Calculated properties

Q: What does DFT (r2SCAN) give for tetragonal Zn3In2O4 (space group I-4m2)?
A: The theoretical density is 5.80 g cm⁻³, the signed distance to the hull of all other phases (positive above) is 98 meV per atom, the crystal binding energy relative to isolated atoms is 3.62 eV per atom and the total density of states (TDOS) at EF is 0.09 per eV per atom.

Task: estimate the DFT (r2SCAN) result for monoclinic Mn4GeSe2 (space group C2/m).
Answer: bulk elastic modulus 30 GPa

Task: estimate the DFT (r2SCAN) result for cubic FeBe2 (space group Fd-3m).
Answer: E_form -0.2 eV per atom

Q: What does DFT (r2SCAN) give for Ni9N (space group P321)?
A: The average volume per atom is 10 Å³/atom.

Q: What does HSE06+D3 give for MgGeO2(OH)2 (space group Pm)?
A: The theoretical minimum direct energy gap is 5.58 eV.

Q: What does PET-MAD, harmonic, on a structure that the potential relaxed and DFT didn't give for Sr2MgAlN3 (space group P21/c)?
A: The minimum optical mode frequency at Γ from a machine-learning force field (MLFF, imaginary modes negative) is 73 cm⁻¹, the ω_max(Γ) (MLIP, no LO-TO splitting) is 732 cm⁻¹, the lowest phonon frequency at cell-doubling wavevectors from a machine-learning potential (negative if imaginary) is 53 cm⁻¹, the largest imaginary phonon frequency from a machine-learning potential (given as negative, 0 if none) is 0 cm⁻¹, the highest phonon wavenumber calculated with a machine-learning force field is 773 cm⁻¹ and the MLIP-predicted mean phonon wavenumber is 335 cm⁻¹.

Q: What does DFT-PBEsol give for tetragonal CoMnN2 (space group P-4m2)?
A: The theoretical density is 6.36 g cm⁻³, the signed distance to the hull of all other phases (positive above) is -28 meV per atom and the total density of states (TDOS) at EF is 0.78 per eV per atom.

Task: estimate the DFT (r2SCAN) result for monoclinic Ca5Ru2N6 (space group C2/c).
Answer: bulk elastic modulus 96 GPa